diamond cubic Si (space group Fd-3m), Sr on Si's site by DFT-r2SCAN (remark: may be far off, from a poor partition) => Bader charge of the Sr atom in charge state +2 1.34 e, Bader charge of the Sr atom in charge state +1 1.30 e, Bader charge of the Sr atom in charge state 0 1.27 e, Bader charge of the Sr atom in charge state -1 1.30 e